a-InGaZnO4 (cooling rate 270 K/ps), O atom (bonded to 2 Ga and 1 Zn; 2.31 Å from the defect) at interstitial H (charge +1; as a hydroxyl; nearest metals In at 2.5 Å, Zn at 2.5 Å, Zn at 2.7 Å, Zn at 2.7 Å and In at 2.7 Å); LAK on r2SCAN geometries (remark: such values missed their lab check; a learned potential made the glass); ¹⁷O NMR quadrupolar coupling parameter C_Q 4.81 MHz